compound & space group & functional & mass of H$_2$ liberated in step 1 per unit mass of starting material [%] \\
\hline
Sr$_2$RuH$_4$ & No. 139 & r²SCAN & 1.44 \\
NaLaEuH6 & P3 & r²SCAN & 0.16 \\